First-principles data

* VOF₃, neutral vacancy on the O sublattice in a sheet, 40-atom cell, from the pure elements: BEEF-vdW (remark: doubtful: it includes the strain energy of another functional's geometry) defect formation energy 2.69 eV
* TiMo₂, slab model of the (110) surface, about 11 Å thick, with Al for the outermost Ti: SOGGA calculated band gap 0.00 eV
* LaCu₃Ge₂ (P6₃/mmc, #194): vdW-DF3-opt1 (remark: doubtful: it includes the strain energy of another functional's geometry) energy of formation -0.38 eV per atom
* Sr₆Te₂SeI₆ (C2/m, #12): HSE06+D3 mean distance from Te to its 6 nearest neighbours 3.329 Å, mean distance from Se to its 6 nearest neighbours 3.222 Å